[r2SCAN+SOC] AuAg₅ in P4/mmm, No. 123, (1 1 0) facet, 8.2 Å thick film: work function φ = 4.27 eV